DFT results

crystal; case; theory; remark; initial-state chemical shift of the In 1s binding energy from its mean in the defect-free film [eV]; initial-state ΔBE(In 1s) vs. the same atom without the defect [eV]
amorphous In-Ga-O with In:Ga = 2:1; "In atom (bonded to 5 O and 1 H; to 6 O without the defect; 2.31 Å from the defect) at an O vacancy holding one H (charge +1; as H on metal; the missing O was bonded to 4 In; nearest metals In at 2.1 Å, In at 2.1 Å, In at 2.4 Å, In at 2.5 Å and Ga at 3.4 Å)"; r²SCAN; "not checked against measurements; a learned potential made the glass; without the cell's charged background, about 0.2 eV higher per unit of positive charge; with the core hole its sign may differ"; 0.20; 0.56
amorphous In-Zn-O with In:Zn = 1:1; "In atom (with a share of the trapped electrons; neighbours O at 2.10, 2.13 and 2.24 Å; nearest metal In at 3.11 Å; 2.22 Å from the defect) at interstitial H (charge -1; as a hydroxyl; nearest metals In at 2.2 Å, Zn at 2.3 Å, Zn at 2.3 Å, Zn at 2.5 Å and Zn at 2.8 Å)"; r²SCAN; "not checked against measurements; a learned potential made the glass; it may ionize in a larger cell; metals trap two of the electrons, and in HSE06 such forms are almost never as stable as charge +1; without the cell's charged background, about 0.2 eV higher per unit of positive charge; with the core hole its sign may differ"; 0.26; 0.05
amorphous In-Ga oxide (In:Ga = 1:2); "In atom (bonded to 6 O; 3.83 Å from the defect) at interstitial H (charge -1; as H on metal; nearest metals In at 1.7 Å, In at 2.3 Å, Ga at 3.0 Å, In at 3.1 Å and Ga at 3.1 Å)"; r²SCAN; "not checked against measurements; a learned potential made the glass; usually not the lowest form at this charge; without the cell's charged background, about 0.2 eV higher per unit of positive charge; with the core hole its sign may differ"; 0.03; 0.20
amorphous In-Ga-Zn oxide (In:Ga:Zn = 3:1:1); "In atom (bonded to 6 O; 3.79 Å from the defect) at an O vacancy with one H 2.9 Å away (charge -1; as H on metal; the missing O was bonded to 2 In, 1 Ga and 1 Zn; the metals nearest to the vacant site are In at 1.4 Å, Ga at 1.7 Å, In at 2.5 Å, Zn at 2.5 Å and In at 3.6 Å)"; r²SCAN; "not checked against measurements; a learned potential made the glass; metals trap two of the electrons, and in HSE06 such forms are almost never as stable as charge +1; without the cell's charged background, about 0.2 eV higher per unit of positive charge; with the core hole its sign may differ"; 0.45; 0.07
amorphous In-Zn oxide (In:Zn = 5:1); "In atom (bonded to 6 O and 1 H; to 6 O without the defect; 2.14 Å from the defect) at interstitial H (charge -1; as H on metal; nearest metals In at 1.8 Å, In at 1.9 Å, In at 2.1 Å, Zn at 3.1 Å and In at 3.4 Å)"; r²SCAN; "not checked against measurements; a learned potential made the glass; the structure isn't a minimum in HSE06; usually not the lowest form at this charge; without the cell's charged background, about 0.2 eV higher per unit of positive charge; with the core hole its sign may differ"; 0.11; 0.25
am-InGaZnO₄; "In atom (bonded to 6 O; to 5 O without the defect; 2.79 Å from the defect) at an O vacancy holding two H (charge 0; as one H on metal and a hydroxyl; the missing O was bonded to 3 In; nearest metals In at 2.0 Å, In at 2.2 Å, In at 2.3 Å, Zn at 3.0 Å and In at 3.2 Å)"; r²SCAN; "not checked against measurements; a learned potential made the glass; includes a lasting rearrangement of the glass; with the core hole its sign may differ"; 0.36; 0.10